First-principles data

Pb₃(PO₄)₂(100) surface (space group C2/c, #15), top layer a half layer of Pb, then O by r2SCAN meta-GGA => displacement of surface lead atoms away from the middle of the slab -0.44 angstrom
Ba₅Sn₃(112) surface (space group I4/mcm, #140), top layer a half layer of Ba, then Ba by r2SCAN meta-GGA => displacement of surface barium atoms away from the middle of the slab -0.44 angstrom
CaZrO3 (space group R-3), (10-14) surface, ending in O over 2 O by r2SCAN meta-GGA => displacement of surface oxygen atoms away from the middle of the slab -0.12 angstrom
TaWB(010) surface (space group Cmcm, #63), top layer B, then Ta by r2SCAN meta-GGA => displacement of surface boron atoms away from the middle of the slab -0.21 angstrom
Sr2SnO4 (space group Cmce), (010) surface, ending in O over Sr by r2SCAN meta-GGA => displacement of surface oxygen atoms away from the middle of the slab 0.01 angstrom
La₆PS₅(101̄) surface (space group C2/m, #12), top layer La₆PS₅, then La₆PS₅ by r2SCAN+rVV10 => displacement of surface lanthanum atoms away from the middle of the slab -0.14 angstrom, displacement of surface phosphorus atoms away from the middle of the slab 0.06 angstrom, displacement of surface sulfur atoms away from the middle of the slab 0.08 angstrom
La₅Cu₄As₄O₄Cl₂(001) surface (space group I4/mmm, #139), top layer Cl, then La by r2SCAN meta-GGA => displacement of surface chlorine atoms away from the middle of the slab 0.05 angstrom
CaRh₂Sn₂(100) surface (space group P4/nmm, #129), top layer CaRh₂Sn₂, then CaRh₂Sn₂ by r2SCAN meta-GGA => displacement of surface calcium atoms away from the middle of the slab -0.35 angstrom